MnAl₂TiO₆ (space group R3, no. 146) by HSE06+BSE (remark: not the ground state) -> ground-state direct-exciton binding energy 0.704 eV, lowest dipole-allowed exciton energy 2.770 eV, n(589 nm) with excitonic effects 2.263